Compound & Space group & System & Method & Remark & Result & experiment \\
\hline
ZnRhHf4 & P4/mmm & +2% biaxial strain parallel to (001) & HSE06 hybrid DFT & - & N(E) within ~0.2 eV of EF 0.418 states/eV per atom; E_strain 8.077 meV atom⁻¹; half-trace of the in-plane stress tensor (compression negative) 3.684 GPa & - \\
TaAl3 & P63/mmc & - & HSE06 hybrid DFT & doubtful & N(E) within ~0.2 eV of EF 0.346 states/eV per atom & - \\
lithium azide (LiN3) & R-3m & - & HSE06 hybrid DFT & - & calculated energy gap 5.13 eV & - \\
NiHf2La & P4/mmm & - & HISS+SOC & doubtful & ⟨vF⟩ 3.408 10⁵ m/s & - \\
VCo2Ga & Fm-3m & - & r2SCAN meta-GGA & - & magnetization M 0.50 μB/atom & saturation moment per atom = 0.48 μB (L2_1 Heusler) \\
Al2LaSi2 & P-3m1 & +1% biaxial strain parallel to (0001) & PET-MAD-S 1.6 (machine-learned potential) & - & lowest Γ-point phonon frequency excluding acoustic modes (imaginary reported as negative) 122.2 cm^-1 & - \\
CaTlInBr2Cl2 & Cm & - & r2SCAN meta-GGA & - & hole effective mass mh* harmonically averaged over directions 1.855 m_0; highest phonon frequency at q = 0 for the cell used in the calculation 235.2 cm^-1; energy of mixing ΔE_mix (reference states: CaTlInBr4 and CaTlInCl4, both in space group Cm) 3.546 meV atom⁻¹ & - \\
VRh3 & Pm-3m & +1.5% uniaxial strain along [111] & r2SCAN meta-GGA & - & a-axis length 3.786 Å; mass per unit volume 11.01 g/cm3; average nearest-neighbor distance 2.661 Å; minimum first-shell coordination distance d_min of Rh 2.661 Å; d_max from Rh to its first coordination shell 2.693 Å; mean strain normal to the load axis -0.280 % & unstrained VRh3 (L1_2, Pm-3m): a = 3.795 Å \\
In5N2PAs2 & R3m & - & r2SCAN meta-GGA & without LO-TO splitting & highest optical phonon frequency at Γ 527 cm^-1 & - \\
Sn6Si5Ge & Cm & - & SCAN+rVV10 & doubtful: it includes the strain energy of another functional's geometry & energy of mixing ΔE_mix (reference states: SnGe and SnSi, both in space group Imm2) 7.387 meV atom⁻¹ & - \\
In5P4Sb & Cm & +1% uniaxial strain along [100] & r2SCAN meta-GGA & - & d_max from P to its first coordination shell 2.595 Å; mean strain normal to the load axis -0.233 % & - \\
AuAgW10 & C2/m & - & DFT (PBEsol) & - & formation energy from the elements 0.33 eV/atom & - \\
ordered AlP0.25As0.5Sb0.25 & P-42m & - & DFT-LDA & - & hole effective mass mh* harmonically averaged over directions 0.246 m_0; Voigt–Reuss–Hill shear modulus 39.08 GPa; Young's modulus (Voigt–Reuss–Hill average) 99.51 GPa; C11 108.6 GPa; C12 55.16 GPa & - \\
Ga3RuLi2 & R-3m & - & DFT (PBEsol) & - & N(E) within ~0.4 eV of EF 0.332 states/eV per atom; highest phonon frequency at q = 0 for the cell used in the calculation 355.3 cm^-1 & - \\
Cu3Au-type Ni3Pt & - & -2% biaxial strain parallel to (110) & PET-OMat-S (machine-learned potential) & - & lowest Γ-point phonon frequency excluding acoustic modes (imaginary reported as negative) 152.3 cm^-1 & - \\
yttrium oxyorthogermanate (Y2GeO5) & Cmc21 & +1% biaxial strain parallel to (001) & r2SCAN meta-GGA & - & calculated energy gap 2.89 eV & - \\